First-principles data

crystal; space group; system; method; remark; highest phonon wavenumber at q = 0 (without LO–TO splitting) [1/cm]
Pd2CuSn; P4/mmm; at 4 GPa; hybrid DFT (HSE06); without LO-TO splitting; 210
ScRuNiGe2; I-4m2; -; SevenNet-0 (machine-learned potential); without LO-TO splitting; 276
Ru5Pt4Mn; P4/mmm; -; MACE-MPA-0 (machine-learned potential); "not the ground state; without LO-TO splitting"; 208
Fe3Zn; Immm; -; MACE-MPA-0 (machine-learned potential); without LO-TO splitting; 256
Y3AsO6; R-3; -; MACE-MPA-0 (machine-learned potential); without LO-TO splitting; 530
Sr2As2O2S3; C2/m; -; MACE-MPA-0 (machine-learned potential); without LO-TO splitting; 703
Ag2SiSe3; P21/c; -; MACE-MPA-0 (machine-learned potential); without LO-TO splitting; 417
PdCuZn4; C2/m; -; PET-OMAD-S (machine-learned potential); without LO-TO splitting; 216
CoPt3Ni2V3; Imm2; -; MACE-MPA-0 (machine-learned potential); without LO-TO splitting; 218
DyLi2Pb; Fm-3m; -; MACE-MPA-0 (machine-learned potential); without LO-TO splitting; 365
Nb3Mo5; Imm2; -; PET-OMAD-S (machine-learned potential); without LO-TO splitting; 255
ordered PbS0.5Se0.5; R3m; -; rVV10; without LO-TO splitting; 192